Within ωB97M-V//r2SCAN+rVV10, the reaction C-H* + RuO4 → C-(RuO4·H)* at a full inhibitor layer of butyltrihydroxysilane (bound by Si(nBu)(OH)3 → SiC4H11O3* + H*; 2.8 per nm²) on methylated amorphous SiO2 (a model of SiOCH), with 2.8 Si-CH3 and 1.4 OH per nm² (1.45 nm² cell) (remark: not checked against measurements; one patch of a glass that a learned potential made; the slab may have a lower form) is found to have an adsorbed-product state energy with respect to the isolated reactants of -2.04 eV.